1. clean Mo(110) surface, surface Mo atom (bonded to 10 Mo, and to S of the adsorbate; level with the adsorbate-free surface's top heavy atom; one of 2 alike) beside intact adsorbed BuSH, surface coverage 0.89 nm⁻²: r2SCAN on r2SCAN+rVV10 geometries (remark: at best metastable, as a reacted form is lower) initial-state Bader charge of Mo (no core hole) 0.12 e, final-state partial charge on Mo from Bader analysis, including the charge of the core hole -0.32 e, peak-to-peak variation of the initial-state molybdenum 3d5/2 shift among like atoms 0.06 eV